Simulation summary

We ran r2SCAN on Ni3Ge2 (space group P-6m2) and found that its ΔHf is -0.22 eV per atom.